Calculated properties

amorphous 67.6Al2O3-22.9La2O3-9.5SiO2 (mol%) / HSE06 hybrid DFT (remark: a learned potential made the glass) / theoretical Eg (with band tails): 5.267 eV
amorphous Si58Sr28Al8Ti6 oxide / HSE06 hybrid DFT (remark: a learned potential made the glass) / theoretical Eg (with band tails): 4.853 eV